Simulation summary

When the aqueous conversion of [Te(C3H3O4)(OH)3] (seesaw, singlet, ligand bound by 1 carboxyl O, protonated at carboxyl O) to [Te(C3H3O4)(OH)3(H2O)] (square pyramidal, singlet, ligand bound by 1 carboxyl O, protonated at carboxyl O) (balanced by liquid water; ligand, in any protonation state: malonate) is calculated with ωB97M-V/SMD//B3LYP-D4 with no outer waters (remark: not checked against measurements), the ΔG° at 25 °C is 14.8 kJ/mol.
When the aqueous conversion of [Zr(C5H7O2)2(OH)2] (distorted octahedral, singlet, ligand bound by 4 carbonyl O) to [Zr(C5H7O2)2(OH)2(H2O)] (pentagonal bipyramidal, singlet, ligand bound by 4 carbonyl O) (balanced by liquid water; ligand, in any protonation state: acetylacetonate) is calculated with PBE0-D3(BJ)/SMD//B3LYP-D4 with no outer waters (remark: not checked against measurements), the ΔG° at 25 °C is 21.7 kJ/mol.
We ran PBE0-D3(BJ)/SMD//B3LYP-D4 with no outer waters on the aqueous conversion of [La(C2H4NO2)(OH)(H2O)7]⁺ (tricapped trigonal prismatic, singlet, ligand bound by 1 carboxyl O) to [La(C2H4NO2)(OH)(H2O)3]⁺ (octahedral, singlet, ligand bound by 1 amine N and 1 carboxyl O) (balanced by liquid water; ligand, in any protonation state: glycinate) (remark: not checked against measurements) and found that its ΔG° at 25 °C is -14.0 kJ/mol.
We ran PBE0-D3(BJ)/SMD//B3LYP-D4 with no outer waters on the aqueous conversion of [VO2(C2H4O2)2(H2O)2]⁺ (distorted octahedral, singlet, ligand bound by 2 carboxyl O, protonated at carboxyl O ×2) to [VO(C2H3O2)2(H2O)2]⁺ (pentagonal bipyramidal, singlet, ligand bound by 4 carboxyl O) (balanced by liquid water; ligand, in any protonation state: acetate) (remark: not checked against measurements) and found that its ΔG° at 25 °C is 9.2 kJ/mol.
We ran LC-ωPBE-D3(BJ)/SMD//B3LYP-D4 with no outer waters on the aqueous conversion of [RuO(SO4)(H2O)4] (octahedral, triplet, ligand bound by 1 sulfuryl O) to [RuO(SO4)(H2O)3] (octahedral, triplet, ligand bound by 2 sulfuryl O) (balanced by liquid water; ligand, in any protonation state: sulfate) (remark: not checked against measurements) and found that its ΔG° at 25 °C is 9.6 kJ/mol.
We ran LC-ωPBE-D3(BJ)/SMD//B3LYP-D4 with no outer waters on the aqueous conversion of [Ba(C2O4)(H2O)8] (tricapped trigonal prismatic, singlet, ligand bound by 1 carboxyl O) to [Ba(C2O4)(H2O)7] (dodecahedral, singlet, ligand bound by 1 carboxyl O) (balanced by liquid water; ligand, in any protonation state: oxalate) (remark: not checked against measurements) and found that its ΔG° at 25 °C is -15.6 kJ/mol.
We ran LC-ωPBE-D3(BJ)/SMD//B3LYP-D4 with no outer waters on the aqueous conversion of [Zr(C6H5O7)(OH)2(H2O)2]⁻ (capped octahedral, singlet, ligand bound by 1 alcohol O and 2 carboxyl O, protonated at carboxyl O) to [Zr(C6H5O7)(OH)2(H2O)]⁻ (octahedral, singlet, ligand bound by 1 alcohol OH and 2 carboxyl O, protonated at coordinated alcohol O) (balanced by liquid water; ligand, in any protonation state: citrate) (remark: not checked against measurements) and found that its ΔG° at 25 °C is -9.1 kJ/mol.
When the aqueous conversion of [Cu(NH3)4(H2O)]³⁺ (square pyramidal, singlet) to [Cu(NH3)4(H2O)2]³⁺ (octahedral, triplet) (stoichiometry completed with H₂O(l)) is calculated with ωB97M-V/SMD//B3LYP-D4 with no outer waters (remark: not checked against measurements), the ΔG° at 25 °C is 23.6 kJ/mol.
When the aqueous conversion of [Ba(C4H5O6)(H2O)8]⁺ (tricapped trigonal prismatic, singlet, ligand bound by 1 carboxyl O, protonated at alcohol O ×2 and carboxyl O) to [Ba(C4H5O6)(H2O)7]⁺ (dodecahedral, singlet, ligand bound by 1 carboxyl O, protonated at alcohol O ×2 and carboxyl O) (balanced by liquid water; ligand, in any protonation state: L-tartrate) is calculated with PBE0-D3(BJ)/SMD//B3LYP-D4 with no outer waters (remark: not checked against measurements), the ΔG° at 25 °C is -2.6 kJ/mol.
When the aqueous conversion of [WO(C2H4NO2)(OH)2(H2O)] (distorted octahedral, doublet, ligand bound by 1 amine N and 1 carboxyl O) to [WO(C2H5NO2)(OH)3] (trigonal bipyramidal, doublet, ligand bound by 1 carboxyl O, protonated at amine N) (balanced by liquid water; ligand, in any protonation state: glycinate) is calculated with ωB97M-V/SMD//B3LYP-D4 with no outer waters (remark: not checked against measurements), the ΔG° at 25 °C is 6.1 kJ/mol.
When the aqueous conversion of [Ba(H2SiO4)(H2O)8] (capped square antiprismatic, singlet, ligand bound by 1 O, protonated at O ×2) to [Ba(H3SiO4)(OH)(H2O)6] (dodecahedral, singlet, ligand bound by 1 O, protonated at O ×3) (balanced by liquid water; ligand, in any protonation state: silicate) is calculated with ωB97M-V/SMD//B3LYP-D4 with 12 explicit outer waters and a learned potential's vibrations (remark: not checked against measurements; unsure by about 10 kJ/mol), the ΔG° at 25 °C is 7.0 kJ/mol.
When the aqueous conversion of [Sr(C3H2O4)(H2O)7] (square antiprismatic, singlet, ligand bound by 1 carboxyl O) to [Sr(C3H2O4)(H2O)6] (capped trigonal prismatic, singlet, ligand bound by 1 carboxyl O) (balanced by liquid water; ligand, in any protonation state: malonate) is calculated with PBE0-D3(BJ)/SMD//B3LYP-D4 with no outer waters (remark: not checked against measurements), the ΔG° at 25 °C is 2.2 kJ/mol.